Simulation summary

one F atom replacing one O atom in a-InGaZnO4 at a reduced density of 5.24 g/cm³, at an O site originally bonded to Ga at 1.81 Å, Ga at 1.86 Å, Zn at 2.00 Å
functional: HISS
remark: a learned potential made the glass; not checked against measurements; one site in one model
ΔE_rxn of O vacancy filling (½F2 reference, charge 0 → +1, EF = EC, negative when favored): -4.49 eV
ΔE_rxn of O vacancy filling (½F2 reference, charge +2 → +1, EF = EC, negative when favored): -6.21 eV